## CH3N(CH2)CH3 adsorbed on the Al/Ir-terminated IrAl(110) surface
r²SCAN+rVV10//rev-vdW-DF2 results
remark: the same calculation in rev-vdW-DF2 missed its lab check
formation energy relative to CH4(g), NH3(g) and H2(g): 2.06 eV

## phosphosilicate glass (P/Si molar ratio 0.125, simulated as Si32P4O74), reaction P-O + H2 → P-H + H-O of one molecule with one P-O bond, at one 1.59 Å bond picked as typical, with the attacked P bonded to 4 O, and the leaving O to 2 P at an angle of 133° to the bond
PBE0-D3(BJ) on r²SCAN+rVV10 geometries results
remark: the same calculation in r2SCAN+rVV10 missed its lab check on reaction energies; the glass is a bond-switching model
energy change on reaction, starting from the free gas and the gas-free glass (negative when favoured): 0.57 eV

## beta-Si3N4, lanthanum-for-silicon substitution, charge -1, La relaxed off the site, like an interstitial beside a vacancy, no free-carrier scattering, 1e20 defects/cm³, averaged over directions
HSE06 (partly with r²SCAN force constants) + T-matrix and Boltzmann transport results
remark: the same calculation in r2SCAN missed its lab check on dopants that give free carriers; this method makes the pure crystal's conductivity far too high
κ_lat at 300 K with the defects modeled as pure mass disorder: 78.1 W/(m·K)

## OH on O-precovered Ir(111) (quarter monolayer, fcc hollows, 2×2 periodicity), coverage 0.98 per nm², intact
rev-vdW-DF2 results
remark: not checked against measurements
E_slab+ads − E_slab − E_ads,free: -2.91 eV